DFT results

NbBe₂B₂ in I4/mmm, #139 (compare: mixture) was studied in RPBE, where its V0 (RPBE) equals 8.85 Å^3/atom and its formation energy computed using the RPBE functional equals -0.429 eV per atom. NaZnP in P4/nmm, #129 (compare: structure) was studied in RPBE, where its V0 (RPBE) equals 19.85 Å^3/atom and its formation energy computed using the RPBE functional equals -0.413 eV per atom. MgGa3Ge in P4/nmm (compare: mixture) was studied in RPBE, where its V0 (RPBE) equals 20.41 Å^3/atom and its formation energy computed using the RPBE functional equals -0.010 eV per atom. Within RPBE, TiNiB in Cmcm, #63 (compare: mixture) is found to have a V0 (RPBE) of 10.82 Å^3/atom and a formation energy computed using the RPBE functional of -0.679 eV per atom.